Formula, Space group, Case, Functional, Remark, Result
W2Ru3Ir3, Pm, "neutral W vacancy (site 1 of 2), 32-atom cell, from the pure elements", PET-OMat-S (machine-learned potential), -, defect formation energy 3.83 eV
(110) ordered W0.1Mo0.9 surface, P4/mmm, t_film = 8.9 Å, r2SCAN+SOC, -, WF 4.64 eV
(110) VRh4Pt4 surface, I4/mmm, t_film = 17.3 Å, HSE06, doubtful: it includes the strain energy of another functional's geometry, γ_surf 2.09 J/m^2
LaPdAs, P6_3/mmc, -, r2SCAN, -, E_f -1.42 eV atom⁻¹
BaPt2Al2, P4/nmm, "(100) surface, 11.1 Å film", HSE06, doubtful: it includes the strain energy of another functional's geometry, γ_surf 0.83 J/m^2
SrAg5Se4, Immm, -, PBEsol, -, electronic DOS in a window of about ±0.4 eV centered on the Fermi energy 0.400 states/eV per atom
MnPdS2, R-3m, "(11-20) surface, 4.7 Å film", r2SCAN, -, γ_surf 0.57 J/m^2
(10-10) Mg3La3PdAu2 surface, P-62m, t_film = 20.1 Å, HSE06, -, WF 2.86 eV
ordered Cu2ZnSiTe0.5Se3.5, Cc, intermediate defect pair, r2SCAN, -, pair interaction energy (negative = attractive) -0.052 eV
Hg6TeSSe4, Cm, -, PET-OMAD-S (machine-learned potential), -, vt (polycrystal) 1.276 km/s; Debye temperature ΘD from the average sound velocity 139.4 K
YB6, Pm-3m, "Se substituting for B, 1 in 24", PBEsol, doubtful, substitution energy E_sub 3.62 eV
(100) sodium tetrathiotantalate surface, I-42m, t_film = 6.2 Å, HISS, -, computed electronic band gap 4.03 eV
(010) RbSbF3Br surface, P-1, t_film = 6.8 Å, SOGGA, -, computed electronic band gap 3.83 eV
SnGe4C, Cm, -, optB86b-vdW, -, computed electronic band gap 0.00 eV
RuCo2GeSi2, P4mm, -, PBEsol, -, vt (polycrystal) 2.461 km/s; Debye temperature ΘD from the average sound velocity 366.1 K
ordered In0.6Al0.4P0.2As0.8, Imm2, -, N12-SX, -, computed smallest direct gap 1.553 eV
Ir4YBiO12, C2/m, -, PBEsol, doubtful, mean atomic volume 12.4 Å3/atom
Cs2CaCl2I2, I4/mmm, "(100) surface, 13.5 Å film", LDA, -, electron affinity (EA) 2.01 eV
AlGaB4, Immm, -, r2SCAN, -, mean atomic volume 8.9 Å3/atom
(110) Sc5Ru4Au surface, P4/mmm, t_film = 9.1 Å, r2SCAN-L, doubtful: it includes the strain energy of another functional's geometry, γ_surf 1.80 J/m^2
praseodymium oxysulfide, P-3m1, -, PBEsol, -, electronic DOS in a window of about ±0.2 eV centered on the Fermi energy 2.567 states/eV per atom; spin polarization near EF 100 %; largest local magnetic moment (spin contribution) 1.813 Bohr magnetons
Hf5Si3, P6_3/mcm, "substitutional indium on the hafnium site (15-fold site), substituted fraction x = 1/20", PET-OMat-S (machine-learned potential), -, substitution energy E_sub 1.88 eV
Cs3PtH5, P4/mbm, "substitutional gold on the platinum site, substituted fraction x = 1/4", HSE06, doubtful: it includes the strain energy of another functional's geometry, substitution energy E_sub 2.56 eV
bcc Fe, Im-3m, "W substituting for Fe, 1 in 32", PBEsol, -, electronic DOS in a window of about ±0.4 eV centered on the Fermi energy 0.866 states/eV per atom; spin polarization near EF 30.43 %; net magnetic moment of the simulation cell (spin only) 65.35 Bohr magnetons; largest local magnetic moment (spin contribution) 2.392 Bohr magnetons
L12 Ni3Sn, -, -, PBEsol+DMFT, -, maximum PM-phase persistent d-shell moment 0.086 Bohr magnetons; max. d-shell μ_inst 0.984 Bohr magnetons
scheelite-type hafnium germanate, -, "substitutional vanadium on the germanium site, substituted fraction x = 1/4", r2SCAN, -, net magnetic moment of the simulation cell (spin only) 1 Bohr magnetons; largest local magnetic moment (spin contribution) 0.800 Bohr magnetons
(10-10) Ba2Pt4InSn surface, P-3m1, t_film = 8.0 Å, TM, -, WF 3.48 eV
Zr2PS2, R-3m, "substitutional chlorine on the sulfur site, substituted fraction x = 1/14", HISS, -, electronic DOS in a window of about ±0.4 eV centered on the Fermi energy 0.270 states/eV per atom
Ni2In3, P-3m1, -, optB88-vdW, -, electronic DOS in a window of about ±0.4 eV centered on the Fermi energy 0.351 states/eV per atom
V2AgGa, P2_1/m, -, r2SCAN, -, average bond length from Ag to its 14 closest atoms 2.944 angstrom
Ruddlesden–Popper Sr4Cr3O10, -, -, PBEsol, not the ground state, electronic DOS in a window of about ±0.4 eV centered on the Fermi energy 0.465 states/eV per atom; spin polarization near EF 85.62 %; largest local magnetic moment (spin contribution) 1.637 Bohr magnetons
In5NP4, Cm, "neutral P vacancy (site 3 of 4), 30-atom cell", LAK, "doubtful: the moment doesn't fit the electron count, so bands are partly filled on this k-mesh", computed energy gap between occupied and unoccupied states 0.000 eV